Computed values

crystal & symmetry & theory & mean distance from Pd to its 4 nearest neighbours [Å] & mean distance from Pt to its 4 nearest neighbours [Å] \\
\hline
PdPtAgS$_{3}$ & C2/m & hybrid DFT (HSE06) & 2.323 & 2.358 \\